Simulation summary

| compound | method | anisotropic component b of the hyperfine interaction with ¹³C at C1 [MHz] |
|---|---|---|
| NV⁻ in 3C-SiC with back C at (−1.3, −2, 0)% strain | r²SCAN hyperfine tensor | 31.8 |